Calculated properties

When the aqueous cleavage of the Zn-O bond of Zn(OH)(H2O)2-OSn(OH)3 (a cluster model of an oxide of In, Ga, Zn or Sn, such as IGZO or ITO) by water (3 extra explicit H2O, pure water, hydrolysis reaction) is calculated with PBE0-D3(BJ)/SMD//B3LYP-D4 (remark: this method missed its lab check; the change with temperature is unreliable; the metal has fewer neighbors than in many solids, so may react far more easily than its film; the metal may hold too few waters; ωB97M-V's barriers on metals are below measured ones; forms with a further bridge, which can be much lower, were left out), the log10 k (Eyring, per bond, k in s⁻¹, 80 °C, pure water) is 7.6 and the log10 k (Eyring, per bond, k in s⁻¹, 160 °C, pure water) is 8.7.
When the cleavage by HF2⁻ with NH4⁺ of the Si–O bond of Si(NH2)(OH)2–OSiH3, a silicon oxynitride cluster, in aqueous medium (with 3 extra water molecules treated explicitly, 1 mol L⁻¹ preassembled etchant, via an associative pathway) is calculated with PBE0-D3(BJ)/SMD//B3LYP-D4 (remark: this method missed its lab check; the change with temperature is unreliable; probably overstates the barrier, as another protonated group would leave first; a lower path may exist), the log10 of the Eyring rate constant per bond (s⁻¹) at 80 °C and 1 M preassociated etchant is 3.5.
We ran LC-ωPBE-D3(BJ)/SMD//B3LYP-D4 on the reaction of the HF2⁻ anion with ScF2(H2O)–NHSc(OH)2(H2O) (model compound for ScN) that cleaves the Sc–N linkage in water (explicit solvation by 3 further H2O, 1 mol dm⁻³ etchant, mechanism in which the metal first coordinates the new ligand) (remark: this method missed its lab check; the change with temperature is unreliable; the metal has fewer neighbors than in many solids, so may react far more easily than its film; the metal may hold too few waters; ωB97M-V's barriers on metals are below measured ones; forms with a further bridge, which can be much lower, were left out) and found that its log₁₀(k_TST/s⁻¹) per bond (80 °C, [etchant] = 1 M) is 6.2.
We ran ωB97M-V/C-PCM//B3LYP-D4 on the aqueous cleavage of the Si-O bond of Si(OH)3-OB(OH)2 (a cluster model of borosilicate glass) by HO2⁻ (keeping its O-O bond) (associative pathway, 3 additional explicit waters, etchant concentration 1 mol/L) (remark: this method missed its lab check; the change with temperature is unreliable) and found that its log₁₀(k_TST/s⁻¹) per bond (80 °C, [etchant] = 1 M) is 5.8.
We ran r2SCAN-D4/SMD//B3LYP-D4 on the oxidation of the Ge-Ge bond in the Ge(GeH3)2(OH)-GeH3 cluster (a model for germanium) by H2O2 in the presence of F⁻ in aqueous medium (extra explicit H2O: 3, etchant: 1 M and preassociated, oxidation: multistep) (remark: this method missed its lab check; the change with temperature is unreliable; ωB97M-V's barriers for Ge and SiGe are far above those from measured etch rates) and found that its log10 of the Eyring rate constant per bond (s⁻¹) at 80 °C and 1 M preassociated etchant is -1.2.
We ran LC-ωPBE-D3(BJ)/SMD//B3LYP-D4 on the aqueous cleavage of the Mo-N bond of MoO2(OH)-NHMoO2OH (a cluster model of the oxidised surface of a nitride of Mo) by HCl (3 further explicit waters, etchant at 1 mol/L, its parts already together, a path on which the metal first binds the new group) (remark: this method missed its lab check; the change with temperature is unreliable; the metal has fewer neighbors than in many solids, so may react far more easily than its film; the metal may hold too few waters; ωB97M-V's barriers on metals are below measured ones; forms with a further bridge, which can be much lower, were left out) and found that its log10 of the Eyring rate constant per bond (s⁻¹) at 80 °C and 1 M preassociated etchant is 8.9.
When hydrolytic cleavage of the silicon–oxygen bond of the SiO2 model compound SiF3-OSiF3 facilitated by aqueous H3PO4 (associative pathway, 3 additional explicit waters, etchant concentration 1 mol/L) is calculated with ωB97M-V/C-PCM//B3LYP-D4 (remark: this method missed its lab check; the change with temperature is unreliable), the log₁₀(k_TST/s⁻¹) per bond (80 °C, [etchant] = 1 M) is 5.3 and the log₁₀(k_TST/s⁻¹) per bond (160 °C, [etchant] = 1 M) is 4.9.
When the aqueous oxidation of the Si-Si bond of SiF3-Si(SiH3)2GeH3 (a cluster model of SiGe) by HO2⁻ (3 further explicit waters, etchant at 1 mol/L, multistep oxidation) is calculated with ωB97M-V/C-PCM//B3LYP-D4 (remark: this method missed its lab check; the change with temperature is unreliable), the log₁₀(k_TST/s⁻¹) per bond (80 °C, [etchant] = 1 M) is 7.3.
When the aqueous oxidation of the Si-Si bond of SiH2(SiH3)-SiH3 (a cluster model of silicon) by H2O2 (4 further explicit waters, etchant at 1 mol/L, multistep oxidation) is calculated with PBE0-D3(BJ)/SMD//B3LYP-D4 (remark: this method missed its lab check; the change with temperature is unreliable), the log₁₀(k_TST/s⁻¹) per bond (80 °C, [etchant] = 1 M) is -4.7.
We ran r2SCAN-D4/SMD//B3LYP-D4 on the aqueous cleavage of the Si-Ge bond of Si(OH)2-Ge on an edge of a ten-atom cage cut from silicon and capped with H, as on a (100) face, with Si elsewhere (a cluster model of SiGe) by F⁻ (associative pathway, 3 additional explicit waters, etchant concentration 1 mol/L) (remark: this method missed its lab check; the change with temperature is unreliable; ωB97M-V's barriers for Ge and SiGe are far above those from measured etch rates) and found that its log₁₀(k_TST/s⁻¹) per bond (80 °C, [etchant] = 1 M) is 6.8.
We ran ωB97M-V/C-PCM//B3LYP-D4 on aqueous H2O2 with NH3 oxidizing the Ge-Ge bond of the germanium model cluster GeH(OH)2-GeH3 (extra explicit H2O: 3, etchant: 1 M and preassociated, oxidation: multistep) (remark: this method missed its lab check; the change with temperature is unreliable; ωB97M-V's barriers for Ge and SiGe are far above those from measured etch rates) and found that its log10 of the Eyring rate constant per bond (s⁻¹) at 80 °C and 1 M preassociated etchant is -3.7.
We ran r2SCAN-D4/SMD//B3LYP-D4 on aq. H2O2 oxidation of Zn(OH)(H2O)2-TeH (Zn-Te bond, ZnTe cluster model) (multistep oxidation in 1 M etchant with 3 extra explicit solvent waters) (remark: this method missed its lab check; the change with temperature is unreliable; the metal has fewer neighbors than in many solids, so may react far more easily than its film; the metal may hold too few waters; ωB97M-V's barriers on metals are below measured ones) and found that its log₁₀(k_TST/s⁻¹) per bond (80 °C, [etchant] = 1 M) is 6.0.
When the aqueous oxidation of the Si-Si bond of Si(OH)3-Si(GeH3)3 (a cluster model of SiGe) by HO2⁻ (3 further explicit waters, etchant at 1 mol/L, multistep oxidation) is calculated with ωB97M-V/C-PCM//B3LYP-D4 (remark: this method missed its lab check; the change with temperature is unreliable), the log₁₀(k_TST/s⁻¹) per bond (80 °C, [etchant] = 1 M) is 7.9.
We ran PBE0-D3(BJ)/SMD//B3LYP-D4 on the reaction of the H2PO4⁻ anion with Al(OH)2(H2O)–OAl(OH)2(H2O) (model compound for Al2O3) that cleaves the Al–O linkage in water (explicit solvation by 3 further H2O, 1 mol dm⁻³ etchant, mechanism in which the metal first coordinates the new ligand) (remark: this method missed its lab check; the change with temperature is unreliable; the metal has fewer neighbors than in many solids, so may react far more easily than its film; the metal may hold too few waters; ωB97M-V's barriers on metals are below measured ones; forms with a further bridge, which can be much lower, were left out) and found that its log₁₀(k_TST/s⁻¹) per bond (80 °C, [etchant] = 1 M) is 9.5 and its log₁₀(k_TST/s⁻¹) per bond (160 °C, [etchant] = 1 M) is 10.1.
When the aqueous cleavage of the Si-C bond of Si(OH)3-CH2Si(OH)3 (a cluster model of SiC or SiCO) by acid hydrolysis with H3O⁺ (3 further explicit waters, etchant at 1 mol/L, dissociative path) is calculated with ωB97M-V/C-PCM//B3LYP-D4 (remark: this method missed its lab check; the change with temperature is unreliable; probably too high, as the hydronium must stay beside the bond), the log₁₀(k_TST/s⁻¹) per bond (80 °C, [etchant] = 1 M) is -13.5 and the log₁₀(k_TST/s⁻¹) per bond (160 °C, [etchant] = 1 M) is -10.6.
When the reaction of the OH⁻ anion with SiF3–OSi(OH)3 (model compound for SiO2) that cleaves the Si–O linkage in water (associative pathway, 2 additional explicit waters, etchant concentration 1 mol/L) is calculated with DLPNO-CCSD(T)/CBS//B3LYP-D4 plus ωB97M-V/SMD solvation (remark: this method missed its lab check; the change with temperature is unreliable), the log₁₀(k_TST/s⁻¹) per bond (80 °C, [etchant] = 1 M) is -0.3.